Simulation summary

Within PBEsol ΔSCF on r2SCAN+rVV10 geometries, a surface O atom (bonded to 2 H and Hf; donating an H bond to O; 0.1 Å above the adsorbate-free surface's top heavy atom) beside reacted 2,2,6,6-tetramethyl-3,5-heptanedione (enol) (split into C11H19O2 (on Hf) and H (on O)) on hydroxylated monoclinic HfO2(-111) surface (2.3 terminal OH/nm², 2.3 bridging OH/nm²) (adsorbed at a surface density of 0.57 × 10¹⁴ per cm²) (remark: its lab check passed, but had no case like this; other products may be lower) is found to have a BE(O 1s) relative to E_vac of the surface prior to adsorption (single-line experimental calibration) of 539.15 eV and an O 1s binding energy shift relative to the substrate peak of 3.81 eV.

Within RPBE ΔSCF on r2SCAN+rVV10 geometries, an O atom (bonded to C and Ti, and to Ir of the surface; one of 3 alike) of intact adsorbed Ti(OMe)4 on adsorbate-free Ir(111) (adsorbed at a surface density of 0.98 × 10¹⁴ per cm²) (remark: its lab check passed, but had no case like this) is found to have a BE(O 1s) relative to the Fermi edge with single-line experimental calibration of 530.92 eV.

Within r2SCAN ΔSCF on r2SCAN+rVV10 geometries, a surface O atom (bonded to 3 Cu, and to Si of the adsorbate; level with the adsorbate-free surface's top heavy atom) beside reacted SiH2Cl2 (split into ClH2Si (on Cu and O) and Cl (on Cu)) on bare Cu2O(111) (coverage 0.81 per nm²) (remark: its lab check passed, but had no case like this; another termination may be more stable; the surface is metastable, as it has a lower form; includes a rearrangement of the slab; other products may be lower) is found to have a BE(O 1s) relative to E_vac of the surface prior to adsorption (single-line experimental calibration) of 537.23 eV, an O 1s binding energy shift relative to the substrate peak of 1.50 eV, an O 1s CLS in the initial-state approximation, relative to the substrate peak of 0.66 eV and a final-state (screening) contribution to the O 1s binding energy shift from the substrate line of 0.84 eV.

Within r2SCAN ΔSCF on r2SCAN+rVV10 geometries, a surface O atom (bonded to 3 Mo, and to Ti of the adsorbate; 0.1 Å above the adsorbate-free surface's top heavy atom; one of 2 alike) beside intact adsorbed Ti(NMe2)4 on Mo(110), with half a layer of O in threefold hollows (2×1) (coverage 0.89 per nm²) (remark: its lab check passed, but had no case like this; at best metastable, as a reacted form is lower) is found to have a BE(O 1s) relative to the Fermi edge with single-line experimental calibration of 530.38 eV.

Within r2SCAN ΔSCF on r2SCAN+rVV10 geometries, a surface O atom (bonded to 4 La; 1.1 Å below the adsorbate-free surface's top heavy atom) beside reacted EtSH (split into C2H5S (on La) and H (on O)) on clean hexagonal La2O3(0001) (adsorbed at a surface density of 0.83 × 10¹⁴ per cm²) (remark: its lab check passed, but had no case like this; other products may be lower; a little less sure, as it converged slowly) is found to have a BE(O 1s) relative to E_vac of the surface prior to adsorption (single-line experimental calibration) of 532.83 eV.

Within r2SCAN ΔSCF on r2SCAN+rVV10 geometries, a surface O atom (bonded to H and Zn; accepting an H bond from O; 0.7 Å above the adsorbate-free surface's top heavy atom) beside intact adsorbed H2S on hydroxylated wurtzite ZnO(0001) surface with 5.6 OH per nm² in bridge sites (adsorbed at a surface density of 0.92 × 10¹⁴ per cm²) (remark: its lab check passed, but had no case like this; the slab has an unscreened polarization field; the slab's own field lowers the top's lines by roughly 0.2 eV against the substrate's; at best metastable, as a reacted form is lower; a bond of the surface opens) is found to have a BE(O 1s) relative to E_vac of the surface prior to adsorption (single-line experimental calibration) of 533.81 eV, an O 1s binding energy shift relative to the substrate peak of 0.54 eV and an O 1s CLS in the initial-state approximation, relative to the substrate peak of -0.67 eV.

An O atom (in CoHO2; bonded to O and Co; accepting an H bond from O) of the adsorbed product of the step O-Co(C5H5)* + H2O2 → O-Co(OOH)* + CpH (earlier: CoCp2 binds at O-H and loses Cp as CpH) on α-cristobalite SiO2(101) with 4.9 single silanols per nm² (coverage 0.61 per nm²) was studied in HSE06 ΔSCF on r2SCAN+rVV10 geometries (remark: its lab check passed, but had no case like this; the product may have lower forms), where its BE(O 1s) relative to E_vac of the surface prior to adsorption (single-line experimental calibration) equals 537.84 eV and its O 1s binding energy shift relative to the substrate peak equals -0.11 eV.

Within PBEsol ΔSCF on r2SCAN geometries, an O atom (bonded to 1 Si at 1.61 Å and 1 Ti at 1.96 Å with an angle of 130°; 2.4 Å from the defect's centre; 2.0 Å into the amorphous SiO2 from the electrode's outer plane) at an O vacancy (2.0 Å into the amorphous SiO2 from the electrode's outer plane) in a stack of amorphous SiO2 film with TiN(001) top and bottom electrodes and 1.7 × 10¹⁴ cm⁻² of extra oxygen (remark: atoms' shifts narrowly missed their lab check; one small model of the interface; the oxide's binding energies are probably too high) is found to have an O 1s XPS peak position in binding energy (EF = 0, calibrated to one measured peak) of 530.56 eV.

An O atom (bonded to C, and to Ge of the surface) of intact adsorbed CF3COOH on clean Ge(100)-p(2×2) surface with asymmetric dimers (adsorbed at a surface density of 0.78 × 10¹⁴ per cm²) was studied in PBEsol ΔSCF on r2SCAN+rVV10 geometries, where its BE(O 1s) relative to E_vac of the surface prior to adsorption (single-line experimental calibration) equals 535.79 eV.

Within PBEsol ΔSCF on r2SCAN+rVV10 geometries, a surface O atom (bonded to H and In, and to Al of the adsorbate; 0.3 Å above the adsorbate-free surface's top heavy atom) beside the adsorbed product of the step O-AlEt2* + H2O → O-AlEt(OH)* + C2H6 (earlier: AlEt3 monomer binds at O-H and loses Et as C2H6) on OH-terminated amorphous InGaZnO4 (6.9 OH nm⁻²) (adsorbed at a surface density of 0.86 × 10¹⁴ per cm²) (remark: its lab check passed, but had no case like this; one small patch, and a learned potential made the glass; the surface is metastable, as it has a lower form; the product may have lower forms) is found to have a BE(O 1s) relative to E_vac of the surface prior to adsorption (single-line experimental calibration) of 536.91 eV and an O 1s binding energy shift relative to the substrate peak of 2.27 eV.

Within PBEsol ΔSCF on r2SCAN+rVV10 geometries, an O atom (bonded to Mo, and to In of the surface; one of 2 alike) of intact adsorbed MoO2Cl2 on clean InP(110) (adsorbed at a surface density of 0.68 × 10¹⁴ per cm²) (remark: its lab check passed, but had no case like this; less sure, as electrons probably drifted into a level that the hole pulls down) is found to have a BE(O 1s) relative to E_vac of the surface prior to adsorption (single-line experimental calibration) of 535.81 eV.

A surface O atom (bonded to 2 Zr, and to Zr of the adsorbate; 0.3 Å below the adsorbate-free surface's top heavy atom; one of 2 alike) beside the adsorbed product of the step O-H* + (O)2Zr(C5H5)(NMe2)* → (O)3Zr(C5H5)* + HNMe2 (earlier: ZrCp(NMe2)3 binds at O-H and loses NMe2 as HNMe2, then the grafted group loses NMe2 as HNMe2 to another O-H) on hydroxylated monoclinic ZrO2(-111), with 4.5 bridging OH per nm² (coverage 0.75 per nm²) was studied in HSE06 ΔSCF on r2SCAN+rVV10 geometries (remark: its lab check passed, but had no case like this; the product may have lower forms), where its BE(O 1s) relative to E_vac of the surface prior to adsorption (single-line experimental calibration) equals 534.82 eV and its O 1s binding energy shift relative to the substrate peak equals 0.19 eV.

Within RPBE ΔSCF on r2SCAN+rVV10 geometries, an O atom (bonded to 4 Cu of the surface) of reacted N2O (split into N2 (on Cu) and O (on Cu)) on adsorbate-free Cu(100) (adsorbed at a surface density of 0.99 × 10¹⁴ per cm²) (remark: other products may be lower) is found to have a BE(O 1s) relative to the Fermi edge with single-line experimental calibration of 529.37 eV.

Within r2SCAN ΔSCF on r2SCAN+rVV10 geometries, an O atom (in HO2; bonded to H and O) of reacted O2 (turned into HO2 (with H from the slab, on C)) on hydrogen-terminated 4H-SiC(000-1) with a single C–H bond on every outermost C atom (adsorbed at a surface density of 1.02 × 10¹⁴ per cm²) (remark: other products may be lower; less sure, as electrons probably drifted into a level that the hole pulls down) is found to have a BE(O 1s) relative to E_vac of the surface prior to adsorption (single-line experimental calibration) of 536.02 eV.

Within r2SCAN ΔSCF on r2SCAN+rVV10 geometries, an O atom (bonded to 3 Co of the surface; one of 2 alike) of the adsorbed product of the step O2 → O* + O* (O2 dissociates at its O-O bond) on adsorbate-free Co(0001) (adsorbed at a surface density of 1.19 × 10¹⁴ per cm²) (remark: the product may have lower forms) is found to have a BE(O 1s) relative to the Fermi edge with single-line experimental calibration of 529.09 eV.

A surface O atom (bonded to Ti; accepting an H bond from N, accepting an H bond from O; 0.2 Å below the adsorbate-free surface's top heavy atom) beside reacted NEt3 (turned into C6H16N (with H from the slab, with no bond to the surface)) on hydroxylated anatase TiO2(001), with 4.7 terminal OH per nm² (coverage 0.78 per nm²) was studied in r2SCAN ΔSCF on r2SCAN+rVV10 geometries (remark: the real surface's full reconstruction is left out; other products may be lower), where its BE(O 1s) relative to E_vac of the surface prior to adsorption (single-line experimental calibration) equals 535.25 eV, its O 1s binding energy shift relative to the substrate peak equals -0.41 eV, its O 1s CLS in the initial-state approximation, relative to the substrate peak equals -0.73 eV and its final-state (screening) contribution to the O 1s binding energy shift from the substrate line equals 0.32 eV.

An O atom (bonded to H and C, and to Mg of the surface; donating an H bond to O) of intact adsorbed hexafluoroacetylacetone (enol) on clean MgO(100) (adsorbed at a surface density of 0.71 × 10¹⁴ per cm²) was studied in PBEsol ΔSCF on r2SCAN+rVV10 geometries (remark: its lab check passed, but had no case like this; at best metastable, as a reacted form is lower; a bond of the surface opens), where its BE(O 1s) relative to E_vac of the surface prior to adsorption (single-line experimental calibration) equals 536.95 eV and its O 1s binding energy shift relative to the substrate peak equals 2.91 eV.

An O atom (bonded to H and C, and to In of the surface; donating an H bond to O) of intact adsorbed hexafluoroacetylacetone (enol) on In2O3(111) (bixbyite, clean surface) (adsorbed at a surface density of 0.56 × 10¹⁴ per cm²) was studied in PBEsol ΔSCF on r2SCAN+rVV10 geometries (remark: its lab check passed, but had no case like this), where its BE(O 1s) relative to E_vac of the surface prior to adsorption (single-line experimental calibration) equals 537.99 eV and its O 1s binding energy shift relative to the substrate peak equals 2.89 eV.

A surface O atom (bonded to Ga, and to Ta of the adsorbate; accepting an H bond from O; 0.4 Å below the adsorbate-free surface's top heavy atom) beside the adsorbed product of the step O-H* + Ta(NMe2)5 → O-Ta(NMe2)4* + HNMe2 on (010) β-Ga2O3 hydroxylated to 5.8 bridging and 5.8 terminal OH/nm² (adsorbed at a surface density of 0.73 × 10¹⁴ per cm²) was studied in r2SCAN ΔSCF on r2SCAN+rVV10 geometries (remark: its lab check passed, but had no case like this; the product may have lower forms), where its BE(O 1s) relative to E_vac of the surface prior to adsorption (single-line experimental calibration) equals 534.73 eV, its O 1s binding energy shift relative to the substrate peak equals -1.01 eV, its O 1s CLS in the initial-state approximation, relative to the substrate peak equals -0.75 eV and its final-state (screening) contribution to the O 1s binding energy shift from the substrate line equals -0.26 eV.

Within HSE06 ΔSCF on r2SCAN+rVV10 geometries, a surface O atom (bonded to 2 H and Ta; donating an H bond to O; 2.3 Å below the adsorbate-free surface's top heavy atom) beside the adsorbed product of the step O-Zr(C5H5)(NMe2)2* + H2O → O-Zr(C5H5)(NMe2)(OH)* + HNMe2 (earlier: ZrCp(NMe2)3 binds at O-H and loses NMe2 as HNMe2) on OH-terminated amorphous Ta2O5 (4.7 OH nm⁻²) (adsorbed at a surface density of 0.79 × 10¹⁴ per cm²) (remark: its lab check passed, but had no case like this; one small patch, and a learned potential made the glass; the surface is metastable, as it has a lower form; the product may have lower forms) is found to have a BE(O 1s) relative to E_vac of the surface prior to adsorption (single-line experimental calibration) of 538.87 eV and an O 1s binding energy shift relative to the substrate peak of 3.56 eV.

An O atom (bonded to H and C, and to Ga of the surface) of intact adsorbed iPrOH on bare GaAs(110) (coverage 0.74 per nm²) was studied in HSE06 ΔSCF on r2SCAN+rVV10 geometries (remark: its lab check passed, but had no case like this), where its BE(O 1s) relative to E_vac of the surface prior to adsorption (single-line experimental calibration) equals 538.23 eV.

Within r2SCAN ΔSCF on r2SCAN+rVV10 geometries, a surface O atom (bonded to Si, and to Mo of the adsorbate; 0.1 Å above the adsorbate-free surface's top heavy atom) beside reacted Mo(NtBu)2(NMe2)2 (turned into C12H31MoN4 (with H from the slab, on O)) on dimerized Si(100) (2×1) fully covered by OH/H pairs, one per dimer, with the OH groups in line along one side of the row (adsorbed at a surface density of 0.42 × 10¹⁴ per cm²) (remark: its lab check passed, but had no case like this; the surface is metastable, as it has a lower form; other products may be lower) is found to have a BE(O 1s) relative to E_vac of the surface prior to adsorption (single-line experimental calibration) of 534.69 eV.

Within r2SCAN ΔSCF on r2SCAN+rVV10 geometries, a surface O atom (bonded to H and 2 Al, and to B of the adsorbate; level with the adsorbate-free surface's top heavy atom) beside the adsorbed product of the step O-H* + O-BCl2* → (O)2BCl* + HCl (earlier: BCl3 binds at O-H and loses Cl as HCl) on hydroxylated α-Al2O3(0001) slab carrying 15.3 bridging OH groups per square nanometer of surface (adsorbed at a surface density of 0.73 × 10¹⁴ per cm²) (remark: its lab check passed, but had no case like this; the product may have lower forms) is found to have a BE(O 1s) relative to E_vac of the surface prior to adsorption (single-line experimental calibration) of 537.06 eV, an O 1s binding energy shift relative to the substrate peak of 2.82 eV, an O 1s CLS in the initial-state approximation, relative to the substrate peak of 2.26 eV and a final-state (screening) contribution to the O 1s binding energy shift from the substrate line of 0.56 eV.

An O atom (bonded to 2 W at 2.05 to 2.18 Å and 2 Hf at 2.14 to 2.21 Å; 3.9 Å from the defect's centre; 1.6 Å into the orthorhombic Hf0.5Zr0.5O2 from the electrode's outer plane that the polarization points towards) at F on O's site (2.1 Å into the orthorhombic Hf0.5Zr0.5O2 from the electrode's outer plane that the polarization points towards) in a stack of W(001)/o-Hf0.5Zr0.5O2/W(001) capacitor was studied in PBEsol ΔSCF on r2SCAN geometries (remark: atoms' shifts narrowly missed their lab check; one small model of the interface; the oxide's binding energies are probably too high), where its O 1s XPS peak position in binding energy (EF = 0, calibrated to one measured peak) equals 531.41 eV.